Simulation summary

Crystal  Space group  Functional  Result
tetragonal NiMnSrGe2  I-4m2  r2SCAN  μ_0M_s 0.42 T; DOS spin polarization at EF 31 %
tetragonal AuMnCs2Br6  I4/mmm  r2SCAN+U+rVV10  μ_0M_s 0.15 T
trigonal UPbTlBr6  P-31c  r2SCAN+U  μ_0M_s 0.097 T
triclinic Pu2BaCl8  P-1  r2SCAN+rVV10  μ_0M_s 0.41 T
hexagonal MnZr6Si2  P-62m  r2SCAN  μ_0M_s 0.14 T; DOS spin polarization at EF 44 %
orthorhombic SnAl3Sr4  Pmm2  r2SCAN  μ_0M_s 0.029 T; DOS spin polarization at EF 0.0 %
tetragonal Ta2PuRb2O7  I4/mmm  r2SCAN  μ_0M_s 0.35 T; DOS spin polarization at EF 81 %
hexagonal Nb3MnS6  P6_322  r2SCAN  μ_0M_s 0.27 T; DOS spin polarization at EF 55 %